Computed values

With DFT (r2SCAN), we obtain for monoclinic Li3NbO4 (C2/m) (element: Li) a mean lithium binding energy at interstitial sites of 0.03 eV, an average lithium insertion voltage of 0.03 V, a relative volume change on filling with lithium of -1.4 %, a number of Li atoms inserted per formula unit of 1 and a ΔE vs. competing phases (Li-filled host) of 89 meV/atom. With DFT (r2SCAN), we obtain for orthorhombic CaNb2O4 (Pbcm) (element: Li) a mean lithium binding energy at interstitial sites of -0.87 eV, an average lithium insertion voltage of -0.87 V, a relative volume change on filling with lithium of -0.8 %, a number of Li atoms inserted per formula unit of 0.5 and a ΔE vs. competing phases (Li-filled host) of 145 meV/atom. With hybrid DFT (HSE06), we obtain for V4O5 (I4/m) (element: Li) a mean lithium binding energy at interstitial sites of 1.53 eV, an average lithium insertion voltage of 1.53 V, a relative volume change on filling with lithium of 4.0 % and a theoretical band gap after filling with lithium of 1.01 eV.